DFT results

- TaNbP$_2$ [No. 8], neutral Ta interstitial, 24-site supercell: PBEsol computed gap between filled and empty levels 0.000 eV
- MnSb(10$\bar{1}$0) surface [No. 194], film 10.3 angstroms in thickness: PBEsol mean distance to the nearest neighbour 2.671 Å, distance between the film's outermost nuclei 9.281 Å, shortest distance between two atoms 2.651 Å
- BiAsSeTe2 [R3m], sheet, 1 layer: HSE06@PBE (remark: doubtful) electron affinity 4.13 eV
- CaCd$_2$P$_2$ [No. 164], Sb-for-Ca substitution, on 1 of 6 sublattice sites: PBEsol lattice constant a 4.263 Å, lattice constant c 6.906 Å, mean distance from the doped site to its 6 nearest neighbours 2.887 Å, change in volume per atom 0.155 %